PET-OMat-S (machine-learned potential) run on tetragonal Ag4CuSi in P4/mmm finished: G_Hill = 17.98 GPa, Young's modulus E in the Hill approximation = 50.26 GPa, C11 = 107.5 GPa, C12 = 66.52 GPa, C13 = 71.79 GPa, C33 = 100.7 GPa